DFT results

OFR2 run on Co2Al5 [P63/mmc], Sn substituting for Co (12-fold site), 1 in 8 (remark: doubtful: it includes the strain energy of another functional's geometry) finished: substitution energy E_sub = 4.2 eV
rVV10 run on ordered Mg₁.₅Zn₀.₅ScAu [P-4m2, tetragonal], nickel atom occupying a zinc lattice site, 1 in every 4 substituted finished: substitution energy E_sub = 0.1 eV